Calculated properties

* W2Al2S5O3 (P1): r2SCAN meta-GGA density of states within about 0.4 eV of the Fermi level 0.267 states/eV per atom, shear modulus (Hill average) 46.75 GPa, Young's modulus (Hill average) 121.5 GPa, highest zone-centre vibration of the computed cell 849.3 cm⁻¹, energy of mixing from WAlO4 and WAlS4 in the P21/c structure 83.83 meV/atom, Poisson's ratio (Hill average) 0.300
* Sn2GeSi9 (P3m1), +2.4% uniaxial strain along [0001]: LAK density of states within about 0.4 eV of the Fermi level 0.100 states/eV per atom, energy relative to the unstrained cell 7.373 meV/atom, uniaxial stress, positive in tension 4.209 GPa
* hexagonal Ta5VN6 (P-6, #174): GGA-PBEsol (remark: doubtful) density of states within about 0.4 eV of the Fermi level 0.160 states/eV per atom
* Ta2NbRu3Ni3Cu3 (P-1): r2SCAN meta-GGA density of states within about 0.4 eV of the Fermi level 0.348 states/eV per atom, highest zone-centre vibration of the computed cell 259.0 cm⁻¹, energy of mixing from NbRuNiCu and TaRuNiCu in the Pmmm structure 0.080 meV/atom
* triclinic Sc4Co (P-1, #2): r2SCAN meta-GGA density of states within about 0.4 eV of the Fermi level 1.093 states/eV per atom
* hexagonal ScRh3B2 (P6/mmm, #191): HSE06 hybrid DFT density of states within about 0.4 eV of the Fermi level 0.299 states/eV per atom
* monoclinic Ag10InSn (C2/m, #12), (001) plane strained biaxially by +3%: r2SCAN+SOC density of states within about 0.4 eV of the Fermi level 0.257 states/eV per atom
* oP10-chromium tetraboride: vdW-DF-cx density of states within about 0.4 eV of the Fermi level 0.117 states/eV per atom
* rhombohedral V2Nb2MoWP6 (R3, #146): LAK density of states within about 0.4 eV of the Fermi level 0.447 states/eV per atom
* orthorhombic BaPtGaSn2 (Fmm2, #42): HSE06 hybrid DFT density of states within about 0.4 eV of the Fermi level 0.299 states/eV per atom
* orthorhombic Zr2TaRh (Cmmm, #65): DFT-LDA density of states within about 0.4 eV of the Fermi level 0.912 states/eV per atom
* orthorhombic TaCo3 (Fmmm, #69): PBEsol+SOC density of states within about 0.4 eV of the Fermi level 1.223 states/eV per atom, largest spin moment on one atom 0.907 μB, largest orbital moment on one atom, in size 0.064 μB
* WTa3 (Immm): r2SCAN meta-GGA density of states within about 0.4 eV of the Fermi level 1.030 states/eV per atom, highest zone-centre vibration of the computed cell 183.1 cm⁻¹
* YMnRuSi2 (I-4m2): PBEsol+SOC density of states within about 0.4 eV of the Fermi level 0.502 states/eV per atom, largest spin moment on one atom 2.601 μB, largest orbital moment on one atom, in size 0.038 μB
* monoclinic Y3Sb2Se (C2/m, #12): HSE12s density of states within about 0.4 eV of the Fermi level 0.275 states/eV per atom
* Ti2PbO2 (I4/mmm): r2SCAN+rVV10 density of states within about 0.4 eV of the Fermi level 0.625 states/eV per atom, spin polarisation near the Fermi level 68.04 %, largest spin moment on one atom 0.546 μB
* Ta3NbS8 (R-3m), on the lattice of Ta3NbSe8: vdW-DF-cx density of states within about 0.4 eV of the Fermi level 0.525 states/eV per atom
* tetragonal V5MoNi2 (P-4m2, #115): GGA-PBEsol density of states within about 0.4 eV of the Fermi level 1.314 states/eV per atom, shear modulus (Hill average) 101.5 GPa, Young's modulus (Hill average) 264.7 GPa, highest zone-centre vibration of the computed cell 314.4 cm⁻¹, energy of mixing from V3Ni and Mo3Ni in the Pm-3n structure 3.191 meV/atom, Poisson's ratio (Hill average) 0.304
* monoclinic Pt3TeSSe4 (Cm, #8): rVV10 density of states within about 0.4 eV of the Fermi level 0.313 states/eV per atom, shear modulus (Hill average) 29.28 GPa, Young's modulus (Hill average) 73.71 GPa, highest zone-centre vibration of the computed cell 283.0 cm⁻¹, energy of mixing from Pt3S2Se4 and Pt3Te2Se4 in the Cm structure 8.437 meV/atom, Poisson's ratio (Hill average) 0.259
* cubic CuRh3Al4 (Im-3m, #229): r2SCAN-L density of states within about 0.4 eV of the Fermi level 0.436 states/eV per atom
* L12 Co3Pt: GGA-PBEsol density of states within about 0.4 eV of the Fermi level 1.162 states/eV per atom, spin polarisation near the Fermi level -55.57 %, largest spin moment on one atom 1.740 μB
* tetragonal NbMoVCrC2 (P4mm, #99): r2SCAN meta-GGA density of states within about 0.4 eV of the Fermi level 0.571 states/eV per atom, highest zone-centre vibration of the computed cell 699.0 cm⁻¹, energy of mixing from NbMoCr2C2 and NbMoV2C2 in the P4mm structure -28.25 meV/atom
* monoclinic Y5Sc3O4 (C2, #5): DFT-LDA density of states within about 0.4 eV of the Fermi level 0.737 states/eV per atom
* tetragonal Fe3RuPt4 (I4/mmm, #139): HSE06 hybrid DFT (remark: not the ground state) density of states within about 0.4 eV of the Fermi level 0.450 states/eV per atom, spin polarisation near the Fermi level -9.78 %, highest zone-centre vibration of the computed cell 238.6 cm⁻¹, largest spin moment on one atom 3.536 μB